Compound, Case, Theory, Remark, "Integral formation energy per adsorbate at 7.5 nm⁻², referred to gaseous I2 [eV]"
an adlayer of atomic I on Al-terminated D023-ZrAl3(110), 1.47 nm² cell, rev-vdW-DF2, "not checked against measurements; the surface itself rearranges; at best metastable in rev-vdW-DF2; may be far too high, as forms that rebuild the surface were set aside", -1.40